Computed values

We ran r²SCAN+rVV10 on a substitutional Cu impurity at the Fe site in trigonal Ba₃Fe₂InO₉ (P3̄m1) (1 in 4) and found that its electronic density of states near the Fermi level (within about 0.4 eV) is 0.322 states/eV per atom, its spin polarization near EF is -16.80 %, its cell spin magnetic moment is 11.48 μ_B and its maximum site-projected spin moment is 2.773 μ_B.